| formula | space group | system | functional | result |
|---|---|---|---|---|
| Cu3O2Se | P-6m2 | at 5 GPa | PBEsol | lattice constant a 3.424 Å; lattice constant c 15.22 Å; density 6.484 g/cm³; mean distance to the nearest neighbour 1.920 Å; shortest distance from Se to its first shell of neighbours 1.832 Å; longest distance from Se to its first shell of neighbours 1.832 Å |
| intermetallic NbBi | I41md | -0.8% biaxial strain in the (001) plane | PBE | lattice constant a 3.824 Å; lattice constant c 12.65 Å; density 10.85 g/cm³; mean distance to the nearest neighbour 2.883 Å; shortest distance from Nb to its first shell of neighbours 2.883 Å; longest distance from Nb to its first shell of neighbours 2.884 Å |
| Cs3Cu2FeF9 | P4/mmm | - | PBE+U | lattice constant a 4.098 Å; lattice constant c 15.46 Å |
| GeSiN2 | R3m | -2% biaxial strain in the (0001) plane | PBE+D3(BJ) | lattice constant a 2.886 Å; lattice constant c 21.01 Å; density 4.231 g/cm³; mean distance to the nearest neighbour 1.806 Å; shortest distance from Ge to its first shell of neighbours 1.990 Å; longest distance from Ge to its first shell of neighbours 1.990 Å |
| molybdenum iron boride (MoFeB2) | Pmc21 | -1% biaxial strain in the (100) plane | PBEsol | lattice constant a 2.998 Å; lattice constant b 4.283 Å; lattice constant c 5.612 Å; density 7.992 g/cm³; mean distance to the nearest neighbour 1.985 Å; shortest distance from Mo to its first shell of neighbours 2.247 Å |
| K2TaNbO6 | Fm-3m | at 2.5 GPa | LDA | lattice constant a 7.889 Å; density 6.062 g/cm³; mean distance to the nearest neighbour 2.134 Å; shortest distance from Nb to its first shell of neighbours 1.970 Å; longest distance from Nb to its first shell of neighbours 1.970 Å; change in volume -1.148 % |
| Ca2TiTaO6 | I4/m | - | PBEsol | lattice constant a 5.443 Å; lattice constant c 7.905 Å; density 5.742 g/cm³; mean distance to the nearest neighbour 2.068 Å |
| ordered SrHf0.5Ti0.5O3 | P4/mmm | - | r2SCAN | lattice constant a 5.660 Å; lattice constant c 4.031 Å; density 6.399 g/cm³; mean distance to the nearest neighbour 2.145 Å; shortest distance from O to its first shell of neighbours 1.950 Å; longest distance from O to its first shell of neighbours 2.052 Å |
| rubidium lithium chromium fluoride (Rb2LiCrF6) | Fm-3m | - | PBE+U | lattice constant a 8.337 Å |
| ordered NbAs0.25P0.75 | Cm | - | LDA | lattice constant a 11.79 Å; lattice constant b 3.317 Å; lattice constant c 6.696 Å; density 7.137 g/cm³; mean distance to the nearest neighbour 2.516 Å; β of the conventional cell 106.5 ° |
| titanium iridium silicide (Ti3IrSi4) | Pm | -1.5% uniaxial strain along [100] | r2SCAN | lattice constant a 4.838 Å; lattice constant b 3.771 Å; lattice constant c 6.256 Å; density 6.524 g/cm³; mean distance to the nearest neighbour 2.460 Å; shortest distance from Si to its first shell of neighbours 2.405 Å |
| Na2Co2SO6 | P-1 | - | PBE+U | lattice constant a 5.038 Å; lattice constant b 5.051 Å; lattice constant c 5.701 Å |
| LiBaLaTeO6 | F-43m | - | r2SCAN | lattice constant a 8.000 Å; density 6.574 g/cm³; mean distance to the nearest neighbour 2.117 Å |
| cobalt nickel silicide (Co3NiSi8) | C2/m | +2% uniaxial strain along [100] | PBE | lattice constant a 12.86 Å; lattice constant b 3.786 Å; lattice constant c 6.525 Å; density 4.894 g/cm³; mean distance to the nearest neighbour 2.319 Å; shortest distance from Si to its first shell of neighbours 2.313 Å |
| ZrTi3N4 | C2/m | +0.75% uniaxial strain along [001] | PBE | lattice constant a 10.15 Å; lattice constant b 3.066 Å; lattice constant c 5.380 Å; density 5.859 g/cm³; mean distance to the nearest neighbour 2.118 Å; shortest distance from N to its first shell of neighbours 2.081 Å |
| ordered Mg0.5Zn0.5Te | R3m | at 1.5 GPa | PBEsol | lattice constant a 4.351 Å; lattice constant c 21.59 Å; density 4.853 g/cm³; mean distance to the nearest neighbour 2.642 Å; shortest distance from Mg to its first shell of neighbours 2.712 Å; longest distance from Mg to its first shell of neighbours 2.753 Å |